DFT-PBEsol gives CaPb2S5Sn2 [Imm2] (remark: doubtful: the gap is so narrow that the bands may be inverted) a hole mass (harmonic mean over directions) of 0.177 m_e. BEEF-vdW gives AsSbSiZn [Cc] (remark: doubtful: it includes the strain energy of another functional's geometry) a formation energy of -0.05 eV/atom.